crystal	symmetry	functional	magnetic moment [μB per atom]
PdSrGe2As	I4mm	r2SCAN	0.00
PtRuP2S2	P21	PBE	0.00
SrCsF3	P4/mbm	r2SCAN	0.00
Hf3Ru2Ge3	Cmcm	PBE	0.00